Computed values

When monoclinic PtSnS$_4$ [P2/m, monoclinic] is calculated with PBE+D3(BJ), the shortest Sn nearest-neighbour distance is 2.553 Å and the maximum first-shell bond length around tin is 2.580 Å.